How well do first-principles methods describe Sr2LaSbO6 (Fm-3m)?

Density
- calculated, DFT-r2SCAN: 5.62 g/cm³
- measured: 5.91 g/cm³ (cubic)